Calculations on Y replacing Sn in delta-SnAu (space group P6_3/mmc, No. 194) (6.25% Y-doped) with DFT (PBEsol) yield a DOS within ~0.4 eV of EF of 0.357 states/eV per atom.
With DFT (PBEsol), we obtain for Ga8P4AsNSb2 (space group Cm, No. 8) a DOS within ~0.4 eV of EF of 0.109 states/eV per atom and a ΔH_mix relative to Ga4P2AsSb (P3m1) and Ga4P2NSb (P3m1) of -9.738 meV per atom.
Calculations on lead tin mercury telluride (Pb2Sn3HgTe6) (space group P-1, No. 2) with HSE06 hybrid DFT yield a DOS within ~0.4 eV of EF of 0.256 states/eV per atom.
With HSE06 hybrid DFT, we obtain for the neutral S vacancy in ordered ScSe0.25S0.75 (space group Pm-3m, No. 221) (cell size N_atoms = 32) a DOS within ~0.4 eV of EF of 0.434 states/eV per atom.
With OFR2, we obtain for neutral Ge on the Rh site (site 3 of 3) in strontium rhodium germanide (Sr2Rh5Ge4) (space group Fmmm, No. 69) (cell size N_atoms = 33) a DOS within ~0.4 eV of EF of 0.406 states/eV per atom.
Calculations on calcium platinum copper phosphide (Ca2Pt7CuP3) (space group I-4m2, No. 119) with DFT-LDA yield a DOS within ~0.4 eV of EF of 0.437 states/eV per atom.
With r²SCAN+D3(BJ), we obtain for tungsten diarsenide (space group C2/m, No. 12) a DOS within ~0.4 eV of EF of 0.365 states/eV per atom.
Calculations on Pt replacing Os in C15 Os2Th (site fraction 1/16) with MS0 yield a DOS within ~0.4 eV of EF of 0.944 states/eV per atom.
With SOGGA11, we obtain for the V-W-Rh compound VWRh4 (space group P2/m, No. 10) a DOS within ~0.4 eV of EF of 0.931 states/eV per atom.
With WC, we obtain for fluorite-type Sn2Pt a DOS within ~0.4 eV of EF of 0.356 states/eV per atom.
Calculations on the neutral Si vacancy in strontium aluminum silicide (SrAl3Si) (space group I4mm, No. 107) (cell size N_atoms = 45) with r²SCAN+SOC yield a DOS within ~0.4 eV of EF of 0.327 states/eV per atom.
Calculations on Si replacing C in rocksalt tantalum carbide (site fraction 1/27) with DFT (PBEsol) yield a DOS within ~0.4 eV of EF of 0.313 states/eV per atom.